First-principles data

With rev-vdW-DF2//r2SCAN+rVV10, we obtain for the removal of one surface atom as GeO(g) on O/H-Ge(110) (one H atop every surface Ge, 4.4 O per nm²) (1.36 nm² supercell) (remark: not checked against measurements; an upper bound) a removal energy (at the easiest site found, with any ligands taken from the surface) of 3.22 eV.
Calculations on the removal of one surface atom as GaF3(g) on F adsorbed on clean GaN(10-10), coverage 8.1 nm⁻² (0.99 nm² supercell) with rev-vdW-DF2//r2SCAN+rVV10 (remark: not checked against measurements; a rebuilt layer, which a real surface needn't reach; an upper bound) yield a removal energy (at the easiest site found, with any ligands taken from the surface) of 4.79 eV.
Calculations on the removal of one surface atom as AsF3(g) on F adsorbed on clean GaAs(110), coverage 13.3 nm⁻² (1.35 nm² supercell) with RPBE//r2SCAN+rVV10 (remark: not checked against measurements; a rebuilt layer, which a real surface needn't reach; an upper bound) yield a removal energy (at the easiest site found, with any ligands taken from the surface) of 1.75 eV.
Calculations on the removal of one surface atom as CCl2(g) on diamond(100)(2×1) + 19.8 Cl/nm², adsorbed on the bare symmetric-dimer surface (1.01 nm² supercell) with RPBE//r2SCAN+rVV10 (remark: not checked against measurements; a rebuilt layer, which a real surface needn't reach; an upper bound; r2SCAN+rVV10's magnetism here may be an artefact) yield a removal energy (at the easiest site found, with any ligands taken from the surface) of 2.40 eV.
Calculations on the removal of one surface atom as InF3(g) on initially bare amorphous InGaZnO4, after replacing 3.4 O per nm² by 2 F each (1.16 nm² cell) with RPBE//r2SCAN+rVV10 (remark: not checked against measurements; a rebuilt layer, which a real surface needn't reach; an upper bound; one patch of a glass that a learned potential made) yield a removal energy (at the easiest site found, with any ligands taken from the surface) of 3.06 eV.
Calculations on the removal of one surface atom as SiF4(g) on α-quartz SiO2(0001) surface bearing 9.7 F/nm², after uptake of 2.8 HF/nm² (1.44 nm² supercell) with rev-vdW-DF2//r2SCAN+rVV10 (remark: not checked against measurements; a rebuilt layer, which a real surface needn't reach; an upper bound) yield a removal energy (at the easiest site found, with any ligands taken from the surface) of 2.48 eV.
Calculations on the removal of one surface atom as AlF3(g) on AlN(0001), with three F for every four top Al atoms, after replacing 3.0 N per nm² by 3 F each (1.00 nm² supercell) with RPBE//r2SCAN+rVV10 (remark: not checked against measurements; a rebuilt layer, which a real surface needn't reach; an upper bound; the polar slab has an unscreened field) yield a removal energy (at the easiest site found, with any ligands taken from the surface) of 1.14 eV.
Calculations on the removal of one surface atom as SiF2(g) on Si(111)-H surface (one H on each top Si atom) at an adsorbed HF coverage of 5.2 per nm² (1.15 nm² supercell) with rev-vdW-DF2//r2SCAN+rVV10 (remark: not checked against measurements; a rebuilt layer, which a real surface needn't reach; an upper bound) yield a removal energy (at the easiest site found, with any ligands taken from the surface) of 1.74 eV.
Calculations on the removal of one surface atom as ZrCl4(g) on rearranged m-ZrO2(001) slab with HCl adsorbed on the bare surface at an areal density of 11.2 nm⁻² (1.07 nm² supercell) with r2SCAN+rVV10 (remark: not checked against measurements; a rebuilt layer, which a real surface needn't reach; an upper bound) yield a removal energy (at the easiest site found, with any ligands taken from the surface) of 1.40 eV.
With r2SCAN+rVV10, we obtain for the removal of one surface atom as Cu(g) on initially bare Cu(100), after adsorbing 15.8 F per nm² (1.01 nm² cell) (remark: not checked against measurements; a rebuilt layer, which a real surface needn't reach; an upper bound) a removal energy (at the easiest site found, with any ligands taken from the surface) of 3.98 eV.
With RPBE//r2SCAN+rVV10, we obtain for the removal of one surface atom as SiO(g) on rearranged bare C54-TiSi2(001) carrying 7.7 adsorbed O per nm² (1.57 nm² supercell) (remark: not checked against measurements; a rebuilt layer, which a real surface needn't reach; an upper bound; r2SCAN+rVV10's magnetism here may be an artefact) a removal energy (at the easiest site found, with any ligands taken from the surface) of 2.77 eV.
With RPBE//r2SCAN+rVV10, we obtain for the removal of one surface atom as ZrF(g) on initially bare (100) surface of ZrN after replacing 1.2 N per nm² with 3 F each (0.84 nm² supercell) (remark: not checked against measurements; an upper bound) a removal energy (at the easiest site found, with any ligands taken from the surface) of 7.29 eV.
Calculations on the removal of one surface atom as SiF(g) on initially bare 4H-SiC(11-20), after adsorbing 3.7 F per nm² (1.07 nm² cell) with HSE06//r2SCAN+rVV10 (remark: not checked against measurements; an upper bound) yield a removal energy (at the easiest site found, with any ligands taken from the surface) of 5.27 eV.
With r2SCAN+rVV10, we obtain for the removal of one surface atom as SrF2(g) on initially bare tetragonal SrTiO3(001), TiO2-ended, after adsorbing 14.9 HF per nm² (1.21 nm² cell) (remark: not checked against measurements; a rebuilt layer, which a real surface needn't reach; an upper bound) a removal energy (at the easiest site found, with any ligands taken from the surface) of 4.99 eV.
Calculations on the removal of one surface atom as Co(g) on bare Co(0001) following chlorine adsorption, 19.0 × 10¹⁴ cm⁻² Cl added (0.63 nm² supercell) with rev-vdW-DF2//r2SCAN+rVV10 (remark: not checked against measurements; a lower structure may exist; a rebuilt layer, which a real surface needn't reach; an upper bound; may include the layer's own relaxation) yield a removal energy (at the easiest site found, with any ligands taken from the surface) of 4.91 eV.